Computed values

## CdGaSbSe [R3m], (11-20) surface, 15.1 Å film
r2SCAN+SOC results
remark: doubtful: it includes the strain energy of another functional's geometry
surface energy: 0.43 J/m²

## Cs2PuO2Cl4 (001) surface [C2/m], slab thickness = 17.7 Å
PET-OMat-S (machine-learned potential) results
surface energy: 0.04 J/m²

## Ir3RhAl4 (100) surface [I4/mmm], slab thickness = 6.3 Å
HSE06 results
remark: doubtful: it includes the strain energy of another functional's geometry
surface energy: 2.25 J/m²

## Ni4CuAl3 (110) surface [P4/mmm], slab thickness = 6.1 Å
PBEsol results
surface energy: 1.84 J/m²

## LaAlSi2 (11-20) surface [P-3m1], slab thickness = 6.2 Å
HISS+SOC results
remark: doubtful: it includes the strain energy of another functional's geometry
surface energy: 0.99 J/m²

## GeO2 (001) surface [C2/m], slab thickness = 15.1 Å
AM05 results
remark: doubtful: it includes the strain energy of another functional's geometry
surface energy: 0.52 J/m²

## SrAu3Si2 [C2/m], (100) surface, 21.9 Å film
WC results
remark: doubtful: it includes the strain energy of another functional's geometry
surface energy: 0.91 J/m²

## Hf2CN (100) surface [P4/nmm], slab thickness = 9.7 Å
PBEsol results
surface energy: 3.57 J/m²

## NiIn6Bi2 (10-10) surface [P-62m], slab thickness = 13.8 Å
N12 results
remark: doubtful: it includes the strain energy of another functional's geometry
surface energy: 0.42 J/m²

## BaY2Ag3 (110) surface [P4/mmm], slab thickness = 7.9 Å
PBEsol results
surface energy: 0.87 J/m²

## Ti5Sn (100) surface [Cmmm], slab thickness = 8.0 Å
r2SCAN results
surface energy: 1.79 J/m²

## Ru4Rh3 (0001) surface [P6_3/m], slab thickness = 10.7 Å
PBEsol results
surface energy: 2.81 J/m²

## CoSn4 (110) surface [Ccce], slab thickness = 5.4 Å
PBEsol results
surface energy: 0.55 J/m²

## Cr2Hf2C3 (001) surface [C2/m], slab thickness = 4.8 Å
r2SCAN results
remark: doubtful
surface energy: 2.12 J/m²

## Co3Al [P-6m2], (11-20) surface, 6.4 Å film
PBEsol results
surface energy: 2.33 J/m²

## LuBiO4 (001) surface [P2/c], slab thickness = 10.8 Å
SevenNet-l3i5 (machine-learned potential) results
remark: doubtful
surface energy: 0.90 J/m²